Computed values

Cs2H2S [C2/c] was studied in PBEsol, where its K0 equals 17 GPa.

Within PET-OMat-S+D3(BJ) (machine-learned potential), InAl2Se3 [C2/m] is found to have a K0 of 23 GPa.

CdGaAlSSe3 [P1] was studied in SevenNet-0 (machine-learned potential), where its K0 equals 30 GPa.

NbNiSi [P4/nmm] was studied in PBEsol, where its K0 equals 219 GPa.

Pb3InO [Pm-3m] was studied in LDA+U, where its K0 equals 68 GPa.

Hf3TiSe8 [C2/m] was studied in PET-OMAD-S (machine-learned potential), where its K0 equals 55 GPa.

In3GaAsSb3 [R3m] was studied in MACE-MPA-0 (machine-learned potential), where its K0 equals 45 GPa.

Within SevenNet-l3i5+D3(BJ) (machine-learned potential), Cd3SeSTe [C222_1] is found to have a K0 of 49 GPa.

Zn4Te3Se [Cm] was studied in PBEsol, where its K0 equals 27 GPa.

Mo2Ti3Mn [R-3m] was studied in HSEsol, where its K0 equals 189 GPa.

Within vdW-DF3-opt2, LiBiS [P2_1/m] is found to have a K0 of 25 GPa.

Within PET-MAD-S 1.6 (machine-learned potential), Pb3Si4Ge [Pm] is found to have a K0 of 55 GPa.